Calculated properties

Task: estimate the r2SCAN with spin–orbit coupling result for electrons in AgZnF3 (space group R-3c).
Answer: (PF/τ)_max (300 K) 2.7 ×10¹⁰ W/(m K² s), (PF/τ)_max (600 K) 7.7 ×10¹⁰ W/(m K² s) and (PF/τ)_max (900 K) 14 ×10¹⁰ W/(m K² s)

Task: estimate the HSE06 with spin–orbit coupling result for electrons in TlP5 (space group Pmc21).
Answer: (PF/τ)_max (300 K) 8.2 ×10¹⁰ W/(m K² s), (PF/τ)_max (600 K) 19 ×10¹⁰ W/(m K² s) and (PF/τ)_max (900 K) 26 ×10¹⁰ W/(m K² s)

Task: estimate the HSE06 with spin–orbit coupling result for electron carriers in hexagonal As1 In1 O1 Sr1 (space group P6_3mc, hexagonal).
Answer: (PF/τ)_max (300 K) 1.7 ×10¹⁰ W/(m K² s), (PF/τ)_max (600 K) 5.7 ×10¹⁰ W/(m K² s) and (PF/τ)_max (900 K) 12 ×10¹⁰ W/(m K² s)

Q: What does HSE06 with spin–orbit coupling give for electron carriers in trigonal N3 Sc1 Y2 (space group P-3m1, trigonal)?
A: The (PF/τ)_max (300 K) is 9.6 ×10¹⁰ W/(m K² s), the (PF/τ)_max (600 K) is 26 ×10¹⁰ W/(m K² s) and the (PF/τ)_max (900 K) is 47 ×10¹⁰ W/(m K² s).

Q: What does HSE06 with spin–orbit coupling give for electron carriers in tetragonal N2 Sr6 Te3 (space group I4/mmm, tetragonal)?
A: The (PF/τ)_max (300 K) is 6.3 ×10¹⁰ W/(m K² s), the (PF/τ)_max (600 K) is 15 ×10¹⁰ W/(m K² s) and the (PF/τ)_max (900 K) is 23 ×10¹⁰ W/(m K² s).

Task: estimate the r2SCAN with spin–orbit coupling result for electron carriers in orthorhombic Au2 P4 Sr1 (space group Fddd, orthorhombic) (remark: The undoped crystal's own electrons and holes change the coefficient by 10 μV/K or more up to 10¹⁸ per cm³ at 300 K, up to 10²⁰ at 600 K and up to 10²⁰ at 900 K, and the second set's often at heavier doping and lower temperature too. Those values, of which some even have their sign reversed, hang on the gap, and on giving electrons and holes the same relaxation time. r2SCAN usually makes a gap too narrow. HSE06 gives these bands a gap of 0.45 eV).
Answer: (PF/τ)_max (300 K) 16 ×10¹⁰ W/(m K² s), (PF/τ)_max (600 K) 37 ×10¹⁰ W/(m K² s) and (PF/τ)_max (900 K) 50 ×10¹⁰ W/(m K² s)

Q: What does HSE give for p-type carriers in perovskite HoScO3?
A: The (PF/τ)_max (300 K) is 8.2 ×10¹⁰ W/(m K² s), the (PF/τ)_max (600 K) is 25 ×10¹⁰ W/(m K² s) and the (PF/τ)_max (900 K) is 34 ×10¹⁰ W/(m K² s).

Task: estimate the HSE06 with spin–orbit coupling result for p-type carriers in orthorhombic Mg1 O4 S1 (space group Cmcm, orthorhombic).
Answer: (PF/τ)_max (300 K) 20 ×10¹⁰ W/(m K² s), (PF/τ)_max (600 K) 38 ×10¹⁰ W/(m K² s) and (PF/τ)_max (900 K) 46 ×10¹⁰ W/(m K² s)

Task: estimate the HSE06 with spin–orbit coupling result for p-type carriers in triclinic B7 Li3 O12 (space group P-1, triclinic) (remark: The holes are so heavy that they may hop rather than move in bands, which the calculation assumes).
Answer: (PF/τ)_max (300 K) 5.9 ×10¹⁰ W/(m K² s), (PF/τ)_max (600 K) 5.4 ×10¹⁰ W/(m K² s) and (PF/τ)_max (900 K) 5.7 ×10¹⁰ W/(m K² s)

Q: What does HSE06 with spin–orbit coupling give for electron carriers in tetragonal Cu4 Se4 Ti1 (space group I-42m, tetragonal)?
A: The (PF/τ)_max (300 K) is 12 ×10¹⁰ W/(m K² s), the (PF/τ)_max (600 K) is 27 ×10¹⁰ W/(m K² s) and the (PF/τ)_max (900 K) is 41 ×10¹⁰ W/(m K² s).

Q: What does HSE06 with spin–orbit coupling give for p-type carriers in tetragonal Cd1 S2 Zn1 (space group P-4m2, tetragonal)?
A: The peak thermoelectric power factor per relaxation time at 300 K for a thermopower magnitude of 100 μV/K or more is 10 ×10¹⁰ W/(m K² s).

Task: estimate the HSE06 with spin–orbit coupling result for electron carriers in monoclinic S2 Se2 Te3 Y4 (space group C2/m, monoclinic).
Answer: (PF/τ)_max (300 K) 27 ×10¹⁰ W/(m K² s), (PF/τ)_max (600 K) 53 ×10¹⁰ W/(m K² s) and (PF/τ)_max (900 K) 69 ×10¹⁰ W/(m K² s)

Q: What does HSE06 with spin–orbit coupling give for p-type carriers in monoclinic Bi1 F5 Sr1 (space group C2/c, monoclinic)?
A: The (PF/τ)_max (300 K) is 7.7 ×10¹⁰ W/(m K² s), the (PF/τ)_max (600 K) is 14 ×10¹⁰ W/(m K² s) and the (PF/τ)_max (900 K) is 18 ×10¹⁰ W/(m K² s).

Task: estimate the HSE06 with spin–orbit coupling result for electron carriers in monoclinic Br1 H1 K2 O1 (space group P2_1/m, monoclinic).
Answer: (PF/τ)_max (300 K) 2.7 ×10¹⁰ W/(m K² s), (PF/τ)_max (600 K) 7.5 ×10¹⁰ W/(m K² s) and (PF/τ)_max (900 K) 14 ×10¹⁰ W/(m K² s)

Q: What does r2SCAN with spin–orbit coupling give for p-type carriers in NASICON-type KSn2(PO4)3 (remark: The holes are so heavy that they may hop rather than move in bands, which the calculation assumes)?
A: The (PF/τ)_max (300 K) is 4.0 ×10¹⁰ W/(m K² s), the (PF/τ)_max (600 K) is 4.1 ×10¹⁰ W/(m K² s) and the (PF/τ)_max (900 K) is 4.6 ×10¹⁰ W/(m K² s).

Q: What does r2SCAN with spin–orbit coupling give for p-type carriers in monoclinic Ag2 Hg1 S1 Se3 Si1 (space group Cm, monoclinic) (remark: The undoped crystal's own electrons and holes change the coefficient by 10 μV/K or more up to 10¹⁸ per cm³ at 600 K and up to 10¹⁹ at 900 K, and the second set's often at heavier doping and lower temperature too. Those values, of which some even have their sign reversed, hang on the gap, and on giving electrons and holes the same relaxation time. r2SCAN usually makes a gap too narrow. HSE06 gives these bands a gap of 1.21 eV)?
A: The (PF/τ)_max (300 K) is 9.2 ×10¹⁰ W/(m K² s), the (PF/τ)_max (600 K) is 24 ×10¹⁰ W/(m K² s) and the (PF/τ)_max (900 K) is 38 ×10¹⁰ W/(m K² s).

Task: estimate the HSE06 with spin–orbit coupling result for p-type carriers in monoclinic O6 Pd1 V2 (space group C2/c, monoclinic).
Answer: (PF/τ)_max (300 K) 7.1 ×10¹⁰ W/(m K² s), (PF/τ)_max (600 K) 15 ×10¹⁰ W/(m K² s) and (PF/τ)_max (900 K) 20 ×10¹⁰ W/(m K² s)

Task: estimate the HSE06 with spin–orbit coupling result for electron carriers in monoclinic F5 In1 Mg1 (space group C2/c, monoclinic).
Answer: (PF/τ)_max (300 K) 3.1 ×10¹⁰ W/(m K² s), (PF/τ)_max (600 K) 8.7 ×10¹⁰ W/(m K² s) and (PF/τ)_max (900 K) 16 ×10¹⁰ W/(m K² s)

Task: estimate the HSE06 with spin–orbit coupling result for electron carriers in tetragonal Cu2 Mg1 Si1 Te4 (space group I-42m, tetragonal).
Answer: peak thermoelectric power factor per relaxation time at 300 K for a thermopower magnitude of 100 μV/K or more 5.3 ×10¹⁰ W/(m K² s) and peak thermoelectric power factor per relaxation time at 600 K for a thermopower magnitude of 100 μV/K or more 20 ×10¹⁰ W/(m K² s)

Task: estimate the HSE06 with spin–orbit coupling result for p-type carriers in C15 Laves phase BaPd2 (space group Fd-3m, cubic).
Answer: (PF/τ)_max (300 K) 0.84 ×10¹⁰ W/(m K² s), (PF/τ)_max (600 K) 2.8 ×10¹⁰ W/(m K² s) and (PF/τ)_max (900 K) 3.7 ×10¹⁰ W/(m K² s)

Q: What does r2SCAN with spin–orbit coupling give for holes in Li2CdSn (space group F-43m) (remark: The undoped crystal's own electrons and holes change the coefficient by 10 μV/K or more up to 10²⁰ per cm³ at 300 K, up to 10²⁰ at 600 K and up to 10²⁰ at 900 K, and the second set's often at heavier doping and lower temperature too. Those values hang on the overlap, and on giving electrons and holes the same relaxation time. r2SCAN can close a real gap. HSE06 gives these bands no gap)?
A: The (PF/τ)_max (300 K) is 7.3 ×10¹⁰ W/(m K² s), the (PF/τ)_max (600 K) is 22 ×10¹⁰ W/(m K² s) and the (PF/τ)_max (900 K) is 40 ×10¹⁰ W/(m K² s).

Task: estimate the r2SCAN with spin–orbit coupling result for p-type carriers in tetragonal Cu1 P1 S3 (space group P4_2/mnm, tetragonal) (remark: The undoped crystal's own electrons and holes change the coefficient by 10 μV/K or more up to 10¹⁸ per cm³ at 900 K, and the second set's often at heavier doping and lower temperature too. Those values hang on the gap, and on giving electrons and holes the same relaxation time. r2SCAN usually makes a gap too narrow. HSE06 gives these bands a gap of 2.23 eV).
Answer: (PF/τ)_max (300 K) 12 ×10¹⁰ W/(m K² s), (PF/τ)_max (600 K) 26 ×10¹⁰ W/(m K² s) and (PF/τ)_max (900 K) 32 ×10¹⁰ W/(m K² s)

Task: estimate the r2SCAN with spin–orbit coupling result for electron carriers in tetragonal As2 Ba2 O2 Zn3 (space group I4/mmm, tetragonal) (remark: The undoped crystal's own electrons and holes change the coefficient by 10 μV/K or more up to 10¹⁸ per cm³ at 600 K and up to 10¹⁹ at 900 K, and the second set's often at heavier doping and lower temperature too. Those values hang on the gap, and on giving electrons and holes the same relaxation time. r2SCAN usually makes a gap too narrow. HSE06 gives these bands a gap of 0.96 eV).
Answer: (PF/τ)_max (300 K) 5.1 ×10¹⁰ W/(m K² s), (PF/τ)_max (600 K) 13 ×10¹⁰ W/(m K² s) and (PF/τ)_max (900 K) 21 ×10¹⁰ W/(m K² s)

Q: What does r2SCAN with spin–orbit coupling give for electron carriers in tetragonal As1 Be1 Li1 (space group P4/nmm, tetragonal)?
A: The (PF/τ)_max (300 K) is 24 ×10¹⁰ W/(m K² s), the (PF/τ)_max (600 K) is 67 ×10¹⁰ W/(m K² s) and the (PF/τ)_max (900 K) is 110 ×10¹⁰ W/(m K² s).